crystal & symmetry & case & functional & cleavage energy [J/m2] \\
\hline
Mo2S3Se & Pmc21 & sheet, 4 layers & r2SCAN+D3(BJ) & 0.5 \\
Ta2W2MoS10 & Cm & sheet, 1 layer & rVV10 & 0.5 \\
SiTe$_{2}$ & P2$_{1}$/c & two-dimensional crystal, 2 monolayers & r2SCAN+rVV10 & 0.3 \\
UO$_{2}$Br & Cmcm & two-dimensional crystal, 2 monolayers & MACE-MPA-0+D3(BJ) (machine-learned potential) & 0.2 \\